First-principles data

We ran HSE06 on the (100) surface of Cd4AsSe2I [I-42m] (6.2 Å film) and found that its EA is 3.45 eV.
When a (11-20) slab of Y2Cu2GeSn [P3m1, #156] (t_film = 4.4 Å) is calculated with r²SCAN, the EA is 3.37 eV.
We ran HSE06 on the (110) surface of In3P2Sb [Cmc21] (8.4 Å film) and found that its EA is 3.63 eV.
We ran PBEsol on the (100) surface of Rb2HOBr [P21/m] (13.1 Å film) and found that its EA is 1.08 eV.
When a (010) slab of CsRbPdSe2 [Imm2, #44] (t_film = 11.4 Å) is calculated with HSE06, the EA is 3.34 eV.
When a (001) slab of Pb2PdCl6 [P21/c, #14] (t_film = 16.1 Å) is calculated with PBEsol, the EA is 4.72 eV.
We ran LDA on a (11-20) slab of MgCd3S3Se [P3m1, #156] (t_film = 6.2 Å) and found that its EA is 4.13 eV.
We ran PBEsol on neutral bromine on the chlorine site in a sheet of ZrBrCl (36 atoms per supercell) (remark: doubtful) and found that its EA is 3.04 eV.
We ran PBEsol+D3 on a (100) slab of In4PAs3 [Pmn21, #31] (t_film = 8.5 Å) and found that its EA is 4.07 eV.
We ran PBEsol on a (100) slab of SrCl4 [P-1, #2] (t_film = 10.2 Å) and found that its EA is 4.80 eV.
When a slab model of the (11-20) surface of In4NP3 (ca. 10 Å thick, outermost phosphorus exchanged for arsenic) is calculated with HISS, the EA is 4.11 eV.
When a 2D sheet of In7GaSe5S3 [Pm, #6] (number of layers: 2) is calculated with rVV10 (remark: doubtful), the EA is 4.94 eV.